Simulation summary

Q: What does DFT-r2SCAN give for CaLaSn2 (Amm2)?
A: The small-sphere absorption in water over the 400–700 nm range is 12 μm²/μm³ and the small-sphere absorption in water over the 700–1350 nm range is 6.9 μm²/μm³.

Task: estimate the DFT-r2SCAN result for Y3Zr3IrTe2 (P-62m).
Answer: small-sphere absorption in water over the 400–700 nm range 17 μm²/μm³ and small-sphere absorption in water over the 700–1350 nm range 5.5 μm²/μm³

Task: estimate the DFT-r2SCAN result for Rb4AcPa3O12 (Im-3m).
Answer: small-sphere absorption in water over the 400–700 nm range 3.0 μm²/μm³ and small-sphere absorption in water over the 700–1350 nm range 22 μm²/μm³

Q: What does DFT-r2SCAN give for ScZr12In3 (P4/mmm)?
A: The small-sphere absorption in water over the 400–700 nm range is 15 μm²/μm³ and the small-sphere absorption in water over the 700–1350 nm range is 4.3 μm²/μm³.

Q: What does DFT-r2SCAN give for VCr2B2 (P4/mbm)?
A: The small-sphere absorption in water over the 400–700 nm range is 11 μm²/μm³ and the small-sphere absorption in water over the 700–1350 nm range is 4.2 μm²/μm³.

Task: estimate the DFT-r2SCAN result for Nb3Mn2Ru (P4/mmm).
Answer: small-sphere absorption in water over the 400–700 nm range 7.4 μm²/μm³ and small-sphere absorption in water over the 700–1350 nm range 3.3 μm²/μm³

Task: estimate the DFT-r2SCAN result for YScPt2 (Amm2).
Answer: small-sphere absorption in water over the 400–700 nm range 16 μm²/μm³ and small-sphere absorption in water over the 700–1350 nm range 8.0 μm²/μm³

Task: estimate the DFT-r2SCAN result for LaPdAu4 (F-43m).
Answer: small-sphere absorption in water over the 400–700 nm range 22 μm²/μm³ and small-sphere absorption in water over the 700–1350 nm range 5.4 μm²/μm³

Q: What does DFT-r2SCAN give for Sc2InIrO8 (Cmmm)?
A: The small-sphere absorption in water over the 400–700 nm range is 29 μm²/μm³ and the small-sphere absorption in water over the 700–1350 nm range is 6.0 μm²/μm³.

Task: estimate the DFT-r2SCAN result for YPdAl (Pbcm).
Answer: small-sphere absorption in water over the 400–700 nm range 25 μm²/μm³ and small-sphere absorption in water over the 700–1350 nm range 5.3 μm²/μm³

Task: estimate the DFT-r2SCAN result for In5Al (I4/mcm).
Answer: small-sphere absorption in water over the 400–700 nm range 4.4 μm²/μm³ and small-sphere absorption in water over the 700–1350 nm range 1.2 μm²/μm³

Task: estimate the DFT-r2SCAN result for Rh5In4Sn (P4/mmm).
Answer: small-sphere absorption in water over the 400–700 nm range 19 μm²/μm³ and small-sphere absorption in water over the 700–1350 nm range 7.6 μm²/μm³

Q: What does DFT-r2SCAN give for Pd4Au3Sb2 (C2/m)?
A: The small-sphere absorption in water over the 400–700 nm range is 21 μm²/μm³ and the small-sphere absorption in water over the 700–1350 nm range is 5.5 μm²/μm³.

Q: What does DFT-r2SCAN give for Sc3Ni4Si4 (Immm)?
A: The small-sphere absorption in water over the 400–700 nm range is 14 μm²/μm³ and the small-sphere absorption in water over the 700–1350 nm range is 4.4 μm²/μm³.

Q: What does DFT-r2SCAN give for Mg2HfZr4 (Cmmm)?
A: The small-sphere absorption in water over the 400–700 nm range is 16 μm²/μm³ and the small-sphere absorption in water over the 700–1350 nm range is 3.9 μm²/μm³.

Task: estimate the DFT-r2SCAN result for CaAgIn6 (P4/mmm).
Answer: small-sphere absorption in water over the 400–700 nm range 11 μm²/μm³ and small-sphere absorption in water over the 700–1350 nm range 3.3 μm²/μm³

Task: estimate the DFT-r2SCAN result for GeNb4Se8 (P63/mmc).
Answer: small-sphere absorption in water over the 400–700 nm range 6.8 μm²/μm³ and small-sphere absorption in water over the 700–1350 nm range 1.3 μm²/μm³

Q: What does DFT-r2SCAN give for SrMgIn2Ga (I-4m2)?
A: The small-sphere absorption in water over the 400–700 nm range is 13 μm²/μm³ and the small-sphere absorption in water over the 700–1350 nm range is 4.9 μm²/μm³.

Task: estimate the DFT-r2SCAN result for Ag3Se2 (C2/m).
Answer: small-sphere absorption in water over the 400–700 nm range 15 μm²/μm³ and small-sphere absorption in water over the 700–1350 nm range 14 μm²/μm³

Q: What does DFT-r2SCAN give for Pt2PdSb (P4/mmm)?
A: The small-sphere absorption in water over the 400–700 nm range is 9.7 μm²/μm³ and the small-sphere absorption in water over the 700–1350 nm range is 4.7 μm²/μm³.

Q: What does DFT-r2SCAN give for FeNiZn2 (P4/mmm)?
A: The small-sphere absorption in water over the 400–700 nm range is 18 μm²/μm³ and the small-sphere absorption in water over the 700–1350 nm range is 6.4 μm²/μm³.

Task: estimate the DFT-r2SCAN result for La2Mo2Si2C (C2/m).
Answer: small-sphere absorption in water over the 400–700 nm range 13 μm²/μm³ and small-sphere absorption in water over the 700–1350 nm range 4.6 μm²/μm³

Q: What does DFT-r2SCAN give for CaIr2GaSi (P4/nmm)?
A: The small-sphere absorption in water over the 400–700 nm range is 17 μm²/μm³ and the small-sphere absorption in water over the 700–1350 nm range is 5.0 μm²/μm³.

Task: estimate the DFT-r2SCAN result for Ag2Zn (C2/m).
Answer: small-sphere absorption in water over the 400–700 nm range 22 μm²/μm³ and small-sphere absorption in water over the 700–1350 nm range 1.2 μm²/μm³

Task: estimate the DFT-r2SCAN result for Hf4SnC2P (P-6m2).
Answer: small-sphere absorption in water over the 400–700 nm range 16 μm²/μm³ and small-sphere absorption in water over the 700–1350 nm range 4.0 μm²/μm³

Q: What does DFT-r2SCAN give for Sc4Ir7Si6 (Im-3m)?
A: The small-sphere absorption in water over the 400–700 nm range is 6.7 μm²/μm³ and the small-sphere absorption in water over the 700–1350 nm range is 3.0 μm²/μm³.

Q: What does DFT-r2SCAN give for AgAuZn2 (Cm)?
A: The small-sphere absorption in water over the 400–700 nm range is 16 μm²/μm³ and the small-sphere absorption in water over the 700–1350 nm range is 2.5 μm²/μm³.

Q: What does DFT-r2SCAN give for ScCu2In (P63/mmc)?
A: The small-sphere absorption in water over the 400–700 nm range is 12 μm²/μm³ and the small-sphere absorption in water over the 700–1350 nm range is 4.2 μm²/μm³.

Q: What does DFT-r2SCAN give for TiAgIn2 (P4/mmm)?
A: The small-sphere absorption in water over the 400–700 nm range is 11 μm²/μm³ and the small-sphere absorption in water over the 700–1350 nm range is 5.2 μm²/μm³.

Task: estimate the DFT-r2SCAN result for ZrRhIrZn (F-43m).
Answer: small-sphere absorption in water over the 400–700 nm range 14 μm²/μm³ and small-sphere absorption in water over the 700–1350 nm range 4.1 μm²/μm³

Task: estimate the DFT-r2SCAN result for Mg14GaSn (P4/mmm).
Answer: small-sphere absorption in water over the 400–700 nm range 6.7 μm²/μm³ and small-sphere absorption in water over the 700–1350 nm range 1.6 μm²/μm³

Task: estimate the DFT-r2SCAN result for Y3ZrN4 (Cmmm).
Answer: small-sphere absorption in water over the 400–700 nm range 4.8 μm²/μm³ and small-sphere absorption in water over the 700–1350 nm range 33 μm²/μm³